Computed values

[vdW-DF-C09] TaNb2B2 (space group P4/mbm), +1.5% biaxial strain in the (001) plane: density of states within about 0.2 eV of the Fermi level = 0.290 states/eV per atom
[LDA] orthorhombic PbMoO₅ (space group No. 38), at the lattice parameters of SnMoO₅ (remark: doubtful): density of states within about 0.2 eV of the Fermi level = 0.075 states/eV per atom